Simulation summary

Formula	Space group	Case	Theory	Result
FeNiP6	No. 12	57Fe nuclear gamma resonance (NGR) spectrum	r2SCAN meta-GGA	isomer shift against α-iron (Fe) -0.08 mm/s; quadrupole splitting (Fe) -0.44 mm/s; field gradient Vzz (Fe) -2.62 ×10²¹ V/m²; field gradient's asymmetry (Fe) 0.18
Mg2FeH6 (dimagnesium iron hexahydride)	No. 225	57Fe nuclear gamma resonance (NGR) spectrum	r2SCAN meta-GGA	isomer shift against α-iron (Fe) -0.09 mm/s; quadrupole splitting (Fe) 0.00 mm/s
CsLaFeZr6Cl18	P-31c	57Fe Mössbauer spectrum	r2SCAN+rVV10	isomer shift against α-iron (Fe) -1.09 mm/s; quadrupole splitting (Fe) -0.01 mm/s; field gradient Vzz (Fe) -0.082 ×10²¹ V/m²; field gradient's asymmetry (Fe) 0.00
FeSbS	P21/c	57Fe Mössbauer spectrum	r2SCAN meta-GGA	isomer shift against α-iron (Fe) 0.32 mm/s; quadrupole splitting (Fe) -0.85 mm/s; field gradient Vzz (Fe) -5.04 ×10²¹ V/m²; field gradient's asymmetry (Fe) 0.21
FeP4 (iron tetraphosphide)	No. 15	57Fe nuclear gamma resonance (NGR) spectrum	r2SCAN meta-GGA	isomer shift against α-iron (Fe) 0.09 mm/s; quadrupole splitting (Fe) 0.43 mm/s; field gradient Vzz (Fe) 2.61 ×10²¹ V/m²; field gradient's asymmetry (Fe) 0.01
Ti6FePd	No. 12	57Fe nuclear gamma resonance (NGR) spectrum	r2SCAN meta-GGA	isomer shift against α-iron (Fe) -0.46 mm/s; quadrupole splitting (Fe) 0.13 mm/s; field gradient Vzz (Fe) 0.71 ×10²¹ V/m²; field gradient's asymmetry (Fe) 0.82
YFeSi3	No. 107	57Fe nuclear gamma resonance (NGR) spectrum	r2SCAN meta-GGA	isomer shift against α-iron (Fe) -0.06 mm/s; quadrupole splitting (Fe) -0.13 mm/s; field gradient Vzz (Fe) -0.81 ×10²¹ V/m²; field gradient's asymmetry (Fe) 0.00
FeNiAs6	No. 12	57Fe nuclear gamma resonance (NGR) spectrum	r2SCAN meta-GGA	isomer shift against α-iron (Fe) 0.15 mm/s; quadrupole splitting (Fe) -0.27 mm/s; field gradient Vzz (Fe) -1.63 ×10²¹ V/m²; field gradient's asymmetry (Fe) 0.28